Relaxed structures from a DFT study of Cl on O's site next to F on O's site in Al2O3 (R-3c)

They can include metastable forms, forms that only their symmetry keeps from distorting, and reference structures, such as a clean host or a free molecule. Many lattices were held, and may come from another functional. Learned potentials proposed many of the starting structures, and made any amorphous part.

A supercell with the defect (76 Al, 1 Cl, 1 F and 112 O atoms, charge +1, net moment 1 μB), relaxed in HSE06:
190
Lattice="4.7596 10.9917 -4.3321 7.1393 -9.6178 -4.3321 -11.8989 -1.374 -4.3321" pbc="T T T"
Al -0.009 -0.05 -11.055
Al -0.006 -2.769 -10.583
Al 2.391 1.342 -10.583
Al -2.368 1.367 -10.601
O -3.3 0.01 -9.75
O 6.209 -0.004 -9.754
O -0.712 1.268 -9.761
O -3.086 2.865 -9.769
O -0.9 4.138 -9.753
O -3.092 5.386 -9.75
O -3.134 -5.362 -9.738
O -0.926 -4.136 -9.728
O -3.116 -2.855 -9.74
O 1.645 -2.865 -9.747
O -0.728 -1.273 -9.74
O 4.022 -1.262 -9.749
O 1.457 -0.011 -9.745
O 4.039 1.263 -9.738
O 1.708 2.857 -9.726
Al 0.012 -5.511 -8.903
Al -4.788 -5.185 -8.923
Al -2.382 -1.363 -8.907
Al 2.377 -1.377 -8.904
Al 7.125 -1.377 -8.917
Al 0.017 2.745 -8.902
Al 4.795 2.734 -8.873
Al -4.746 2.755 -8.913
Al -2.403 6.879 -8.884
Al -4.845 -8.659 -8.63
Al -2.332 -4.107 -8.408
Al 2.375 -4.111 -8.437
Al -4.758 0.018 -8.43
Al 0.003 0.004 -8.42
Al 4.75 0.007 -8.429
Al 9.521 -0.033 -8.425
Al -2.38 4.124 -8.431
Al -4.774 8.221 -8.422
Al 2.383 4.128 -8.35
Cl -3.995 -6.898 -7.659
O -3.819 -9.713 -7.599
O -6.413 -8.394 -7.641
O 0.736 -6.759 -7.575
O 3.281 -5.499 -7.598
O -6.201 -5.419 -7.559
O 0.739 -4.224 -7.575
O 5.444 -4.202 -7.624
O -6.408 -2.616 -7.574
O -1.644 -2.628 -7.575
O 3.098 -2.624 -7.591
O 7.847 -2.636 -7.571
O -3.831 -1.356 -7.586
O 0.92 -1.367 -7.581
O 5.673 -1.351 -7.6
O 10.434 -1.398 -7.568
O -6.407 -0.103 -7.587
O -1.646 -0.105 -7.586
O 3.104 -0.104 -7.585
O 7.865 -0.105 -7.584
O -4.026 1.495 -7.59
O 0.734 1.493 -7.586
O 5.49 1.49 -7.579
O 10.231 1.45 -7.561
O -6.217 2.744 -7.576
O 8.052 2.748 -7.597
O -1.451 2.752 -7.592
O 3.313 2.753 -7.563
O -4.029 4.009 -7.591
O 0.726 4.014 -7.575
O 5.506 4.011 -7.565
O -6.418 5.587 -7.572
O -1.651 5.607 -7.586
O 3.115 5.607 -7.557
O -3.842 6.864 -7.581
O 0.92 6.864 -7.581
O -6.419 8.101 -7.578
O -1.656 8.131 -7.571
O -4.018 9.708 -7.584
O -1.594 -8.387 -7.544
O -1.424 -5.496 -7.549
O -4.012 -4.198 -7.55
Al -7.112 -6.867 -6.768
Al 4.742 -2.705 -6.757
Al 2.38 -6.892 -6.744
Al 9.502 -2.756 -6.735
Al -4.756 -2.687 -6.724
Al 0.005 -2.73 -6.736
Al -7.14 1.373 -6.744
Al -2.38 1.38 -6.749
Al 2.383 1.374 -6.737
Al 7.138 1.392 -6.739
Al -4.763 5.487 -6.744
Al -0.008 5.501 -6.728
Al 4.772 5.495 -6.724
Al -2.374 9.612 -6.736
Al -2.111 -6.905 -6.592
Al 2.367 -9.633 -6.267
Al 4.67 -5.454 -6.325
Al -7.134 -1.377 -6.263
Al -2.373 -1.366 -6.257
Al 2.368 -1.363 -6.261
Al 7.145 -1.305 -6.29
Al -4.761 2.746 -6.266
Al -0.002 2.747 -6.259
Al -2.387 6.873 -6.253
Al 7.15 6.861 -6.25
Al 0.069 -5.444 -6.247
Al -9.534 2.721 -6.249
Al 4.763 2.754 -6.241
Al 2.381 6.855 -6.242
Al -4.787 -5.387 -6.113
F 6.22 -5.054 -5.473
O -10.37 1.253 -5.462
O 3.996 -9.777 -5.42
O 1.665 -8.132 -5.416
O 3.845 -6.861 -5.434
O -0.831 -6.837 -5.351
O -3.084 -5.607 -5.393
O 1.681 -5.598 -5.409
O -5.505 -3.953 -5.375
O -0.719 -4.006 -5.407
O 3.999 -3.963 -5.431
O -8.06 -2.751 -5.415
O -3.301 -2.742 -5.413
O 1.452 -2.742 -5.416
O 6.172 -2.586 -5.423
O -10.246 -1.528 -5.422
O -5.483 -1.471 -5.418
O -0.727 -1.49 -5.424
O 4.003 -1.453 -5.412
O -7.834 0.098 -5.412
O -3.11 0.116 -5.426
O 1.646 0.115 -5.424
O 6.41 0.148 -5.422
O -5.676 1.378 -5.413
O -0.925 1.376 -5.419
O 3.835 1.38 -5.414
O -7.879 2.627 -5.402
O -3.11 2.636 -5.426
O 1.644 2.637 -5.41
O 6.418 2.651 -5.417
O -5.489 4.229 -5.417
O -0.731 4.232 -5.417
O 4.032 4.23 -5.403
O -3.314 5.494 -5.43
O 1.45 5.488 -5.403
O 6.225 5.493 -5.414
O 4.03 6.735 -5.403
O -0.735 6.755 -5.42
O 1.636 8.331 -5.412
O 6.413 8.333 -5.406
O 3.821 9.538 -5.425
Al 4.67 -8.302 -4.593
Al -2.368 -4.108 -4.555
Al 2.378 -4.103 -4.567
Al -9.458 -0.061 -4.582
Al -4.752 0.002 -4.579
Al -0.006 -0.01 -4.596
Al 4.764 0.021 -4.577
Al -2.387 4.125 -4.609
Al 2.38 4.117 -4.566
Al 4.761 8.208 -4.564
Al 2.382 -6.848 -4.088
Al 0.002 -2.762 -4.092
Al -4.764 -2.74 -4.071
Al 4.71 -2.698 -4.088
Al -7.113 1.363 -4.099
Al -2.38 1.36 -4.101
Al 2.386 1.362 -4.098
Al -0.016 5.497 -4.088
Al 4.752 5.479 -4.079
O 3.133 -5.373 -3.257
O -1.652 -2.875 -3.251
O -4.035 -1.269 -3.253
O 0.738 -1.294 -3.254
O -1.467 -0.046 -3.286
O 0.725 1.209 -3.277
O -4.024 1.253 -3.253
O -1.661 2.87 -3.254
O 3.107 2.855 -3.257
O 0.929 -4.131 -3.248
O 3.098 -2.854 -3.242
O -6.206 -0.006 -3.249
O 3.304 0.001 -3.244
O 0.901 4.114 -3.226
O 3.094 5.371 -3.233
Al 0.017 2.669 -2.5
Al -2.396 -1.397 -2.412
Al 2.39 -1.379 -2.398
Al -0.002 -0.128 -1.962
O -0.829 1.203 -1.102
